Simulation summary

At the HSE06+D3 level, Al2TeS4 [C2/m] shows a volume of 24.3 Å³/atom.